Simulation summary

| formula | theory | remark | pressure [GPa] |
|---|---|---|---|
| C78H22 glass (2.332 g/cc) | r2SCAN+rVV10 | a learned potential made the glass | 8.3 |
| amorphous B55C33N12 at 3.109 g/cm³ | r2SCAN+rVV10 | a learned potential made the glass; the glass is under strong stress | 28.4 |
| Si87.5H12.5 glass (2.4 g/cc) | r2SCAN+rVV10 | a learned potential made the glass | 5.3 |
| Si74N26 glass (2.586 g/cc) | r2SCAN+rVV10 | a learned potential made the glass | 0.6 |
| Si36C43H21 glass (2.476 g/cc) | r2SCAN+rVV10 | a learned potential made the glass | -3.7 |
| Si12B10C46H32 glass (2.359 g/cc) | r2SCAN+rVV10 | a learned potential made the glass | 9.2 |
| B50C50 glass (2.099 g/cc) | r2SCAN+rVV10 | a learned potential made the glass | -1.9 |
| Si43N21H36 glass (2.066 g/cc) | r2SCAN+rVV10 | a learned potential made the glass | 1.5 |
| amorphous Si78H22 at 2.140 g/cm³ | r2SCAN+rVV10 | a learned potential made the glass | 2.5 |
| Si58N15O10H17 glass (2.235 g/cc) | r2SCAN+rVV10 | a learned potential made the glass | 0.3 |
| Si40B60 glass (2.282 g/cc) | r2SCAN+rVV10 | a learned potential made the glass | -3.7 |
| Si9C84O7 glass (2.307 g/cc) | r2SCAN+rVV10 | a learned potential made the glass | -3.3 |
| amorphous Si61B33H6 at 2.066 g/cm³ | r2SCAN+rVV10 | a learned potential made the glass | -3.7 |
| amorphous Si67H33 at 2.074 g/cm³ | r2SCAN+rVV10 | a learned potential made the glass | 3.8 |
| Si75C25 glass (2.384 g/cc) | r2SCAN+rVV10 | a learned potential made the glass | -4.4 |
| C54H46 glass (1.783 g/cc) | r2SCAN+rVV10 | a learned potential made the glass | 8.3 |
| Si79N11H10 glass (2.283 g/cc) | r2SCAN+rVV10 | a learned potential made the glass | 0.1 |
| B18C60N17H5 glass (2.467 g/cc) | r2SCAN+rVV10 | a learned potential made the glass | 2.4 |
| Si11C59O10H20 glass (2.711 g/cc) | r2SCAN+rVV10 | a learned potential made the glass; the glass is under strong stress | 12.3 |
| Si30C34N19H17 glass (2.119 g/cc) | r2SCAN+rVV10 | a learned potential made the glass | -1.8 |
| amorphous Si55H37N8 at 2.264 g/cm³ | r2SCAN+rVV10 | a learned potential made the glass | 7.1 |
| B63N7H30 glass (1.746 g/cc) | r2SCAN+rVV10 | a learned potential made the glass | 2.2 |
| C57H43 glass (1.825 g/cc) | r2SCAN+rVV10 | a learned potential made the glass | 7.4 |
| amorphous C45N26Si21H8 at 2.887 g/cm³ | r2SCAN+rVV10 | a learned potential made the glass; the alloy has partly unmixed | 7.5 |
| Si64C10N26 glass (2.445 g/cc) | r2SCAN+rVV10 | a learned potential made the glass | -4.8 |
| Si10B75N15 glass (2.356 g/cc) | r2SCAN+rVV10 | a learned potential made the glass | -5.1 |
| C61H39 glass (1.629 g/cc) | r2SCAN+rVV10 | a learned potential made the glass | 2.6 |
| C60H40 glass (2.467 g/cc) | r2SCAN+rVV10 | a learned potential made the glass; the glass is under strong stress | 26.7 |
| amorphous C80H15B5 at 1.950 g/cm³ | r2SCAN+rVV10 | a learned potential made the glass | 0.7 |
| Si74C26 glass (2.487 g/cc) | r2SCAN+rVV10 | a learned potential made the glass | -3.7 |
| Si45N55 glass (2.714 g/cc) | r2SCAN+rVV10 | a learned potential made the glass | -8.1 |
| Si91H9 glass (2.364 g/cc) | r2SCAN+rVV10 | a learned potential made the glass | 3.6 |